First-principles data

compound & space group & system & functional & remark & E_strained − E_unstrained [meV per atom] \\
\hline
CHf2N3Zr2 & P3m1, no. 156 & biaxial ε_∥ = +3%, (0001) plane & r2SCAN & doubtful & 39.03 \\